Crystal & Symmetry & Method & Size of the spin moment per neptunium atom with spin-orbit interaction included [Bohr magnetons] & Total spin magnetization with SOC [μB per formula unit] \\
\hline
Na4ThNp3S8 & R-3m & r2SCAN & 3.58 & 12.60 \\